Q: What does HLE16 give for the (010) surface of Fe$_{2}$P$_{2}$O$_{7}$ [C2/m] (d$_{slab}$ = 8.0 Å)?
A: The largest local spin magnetic moment μ$_{spin}$ is 3.658 μB.

Q: What does GAM give for silver chromium titanium sulfide (AgCrTiS$_{4}$) [P2]?
A: The largest local spin magnetic moment μ$_{spin}$ is 3.100 μB.

Q: What does HSE06 give for Mn2RhSe4 [P1]?
A: The largest local spin magnetic moment μ$_{spin}$ is 4.453 μB.

Task: estimate the HSE03 result for a neutral $\mathrm{Ga_{Te}}$ center (site 6 of 6) in a sheet of indium gallium telluride (InGa$_{2}$Te$_{3}$) (calculated in a cell of 36 atoms).
Answer: largest local spin magnetic moment μ$_{spin}$ 0.136 μB